Computed values

compound; system; functional; remark; mean energy of the second-lowest majority-spin Nb d level in the conduction band (above the valence band edge) [eV]; bottom of the second-lowest majority-spin Nb d level in the conduction band (above the valence band edge) [eV]; top of the second-lowest majority-spin Nb d level in the conduction band (above the valence band edge) [eV]; filling of the second-lowest majority-spin Nb d level in the conduction band [%]; share on Nb of the second-lowest majority-spin Nb d level in the conduction band [%]
InGaZnO4 (R3m) containing 1.4×10²¹ cm⁻³ of Nb_In defects (11.1% of In sites); crystal with Ga and Zn in separate layers, periodic array of neutral dopants, at the undoped r2SCAN lattice, site symmetry m, no spin-orbit coupling; TASK on r2SCAN geometries; "not checked against measurements; another form is close in energy, and other methods may prefer it; dopant states pin the Fermi level, so the carrier count is an estimate"; 3.62; 3.56; 3.64; 21; 76
Nb-substituted In2O3 (Ia-3, 6.25% of the In sublattice, dopant concentration 1.9×10²¹ cm⁻³); periodic array of neutral dopants, site beside 6 O, at the undoped r2SCAN lattice, site symmetry 2, no spin-orbit coupling; LAK on r2SCAN geometries; "not checked against measurements; another form is close in energy, and other methods may prefer it"; 4.67; 4.17; 5.39; 0.0; 58
InGaZnO4 (R3m) containing 3.1×10²¹ cm⁻³ of Nb_Ga defects (25% of Ga sites); crystal with Ga and Zn in separate layers, periodic array of neutral dopants, at the undoped r2SCAN lattice, site symmetry m, no spin-orbit coupling; r²SCAN; "not checked against measurements; another form is close in energy, and other methods may prefer it; dopant states pin the Fermi level, so the carrier count is an estimate"; 3.71; 3.40; 3.90; 26; 60
SnO2 (P42/mnm) with Nb on 6.25% of the Sn sites (1.7×10²¹ cm⁻³); periodic array of neutral dopants, at the undoped r2SCAN lattice, no spin-orbit coupling; r²SCAN; "not checked against measurements; dopant states pin the Fermi level, so the carrier count is an estimate"; 4.05; 3.77; 4.23; 0.0; 70
InGaZnO4 (R3m) with Nb on 6.25% of the Ga sites (7.7×10²⁰ cm⁻³); crystal with Ga and Zn in separate layers, periodic array of neutral dopants, at the undoped r2SCAN lattice, site symmetry m, no spin-orbit coupling; TASK on r2SCAN geometries; "not checked against measurements; another form is close in energy, and other methods may prefer it"; 4.02; 3.99; 4.11; 0.0; 71